Calculated properties

m-hafnium oxide, H at an interstitial site next to F on the O site, 3-fold Hf-coordinated O site, mean distance 2.08 Å, total magnetic moment 1 μB for q = +1 and 0 μB for q = 0, metastable configuration for q = +1 by HISS (remark: one charge is never the lowest (negative U); the host also self-traps holes; such values missed their lab check) → vertical emission energy if radiative (hole capture at charge 0) 0.89 eV, vertical photoionization energy (hole release from charge +1) 5.18 eV
4H-silicon carbide, Ag on the Si site, Si_h site, net magnetic moment 1 μB at q = -2 and 0 μB at q = -3, not the lowest-energy form but a metastable one at q = -3 by DD-r2SCAN (remark: such values missed their lab check) → vertical emission energy if radiative (electron capture at charge -2) 0.53 eV, vertical photoionization energy (electron release from charge -3) 1.08 eV, vertical emission energy if radiative (hole capture at charge -3) 2.43 eV, vertical photoionization energy (hole release from charge -2) 2.98 eV
diamond cubic Si in Fd-3m, Pd on Si's site, net spin 0 μB at charge 0 and 1 μB at charge -1 by HSE06 (remark: the spin is unsure; such energies were too low in their lab check) → vertical emission energy if radiative (electron capture at charge 0) 0.10 eV, vertical photoionization energy (electron release from charge -1) 0.41 eV, vertical emission energy if radiative (hole capture at charge -1) 0.74 eV, vertical photoionization energy (hole release from charge 0) 1.04 eV
gallium nitride, Ir on the Ga site, μ_tot(q = +2) = 0 μB, μ_tot(q = +1) = 1 μB by HSE06 (remark: such energies were too low in their lab check) → vertical emission energy if radiative (electron capture at charge +2) 1.21 eV, vertical photoionization energy (electron release from charge +1) 2.48 eV, vertical emission energy if radiative (hole capture at charge +1) 0.74 eV, vertical photoionization energy (hole release from charge +2) 2.01 eV